Calculated properties

V3W2Mo3 (Immm), (010) surface, 6.5 Å film by r²SCAN → computed band gap 0.00 eV